Computed values

Crystal	System	Method	Remark	Centroid of the O K-edge absorption (over 528 to 548 eV, with 1 eV broadening, calibrated to ZnO's measured peak, mean over the 4 sites where it's bonded to 1 In, 2 Ga and 1 Zn) [eV]	Centroid of the O K-edge absorption (over 528 to 548 eV, with 1 eV broadening, calibrated to ZnO's measured peak, mean over the 3 sites where it's bonded to 1 In, 1 Ga and 1 Zn) [eV]
amorphous In-Ga-Zn-O (In:Ga:Zn = 2:3:1)	random O atom, defect-free	r2SCAN with half a core hole	such values missed their lab check; a learned potential made the glass	538.86	538.73